1. ZnPb2MgSe4 in #82: GGA-PBEsol computed E_g (direct) 1.584 eV
2. Pt4Ru5 in #139, uniaxially strained by +2% along [110]: SevenNet-l3i5 (machine-learned potential) strain energy E_s 2.880 meV/atom, axial stress under uniaxial loading (tensile positive) 3.194 GPa
3. BiScO4 in #65, at a pressure of 6 GPa: HSE a-axis length 6.634 Å, lattice parameter b 6.871 Å, cell length c 3.243 Å, mass density 7.142 g/cc, mean NN distance 2.056 Å, smallest first-neighbour distance of oxygen 2.021 Å
4. In3GaS4 in Cm, -1% biaxial strain in the (100) plane: rev-vdW-DF2 V/N 25 Å³/atom
5. NaScAs2O7 in C2, +1% biaxial strain in the (001) plane: r²SCAN strain energy E_s 0.898 meV/atom, ⟨σ_∥⟩ (tension positive) 1.278 GPa
6. PdCsC2N2Br in #139, at a pressure of 2 GPa: HSE relative change in volume ΔV/V_0 -12.52 %
7. Al4CuCo5 in #123: r²SCAN a-axis length 2.850 Å, cell length c 13.93 Å, mass density 6.840 g/cc, mean NN distance 2.445 Å, smallest first-neighbour distance of aluminum 2.444 Å, longest Al bond length in the first coordination shell 2.850 Å
8. Hg3CoTi4 in #123, cell parameters taken from Ti4CoZn3: HSE12 computed electronic band gap 0.0 eV
9. AuAg3O6 in #1: HSE computed electronic band gap 1.8 eV
10. NbCo2Sn in Fm-3m: GGA-PBEsol (remark: doubtful: two programs disagree under PBEsol) imaginary refractive index (589 nm) 2.821
11. Al7Cu2Pt5 in #65, (001) biaxial strain, ε = -1.6%: SOGGA electronic DOS in a window of about ±0.4 eV centered on the Fermi energy 0.244 states/eV per atom, ⟨σ_∥⟩ (tension positive) -2.856 GPa
12. GaBiSeO6 in #149: DD-r2SCANH computed electronic band gap 3.6 eV